At the LAK on r2SCAN geometries level, a Ga atom (bonded to 4 O; to 5 O without the defect; 2.27 Å from the defect) at an O vacancy holding one H (charge +1; as H on metal; the missing O was bonded to 3 In and 1 Ga; nearest metals In at 2.2 Å, Ga at 2.3 Å, In at 2.3 Å, In at 2.7 Å and Ga at 3.6 Å) in amorphous InGaZnO4 (remark: such values missed their lab check; a learned potential made the glass) shows a ⁷¹Ga C_Q of 3.6 MHz.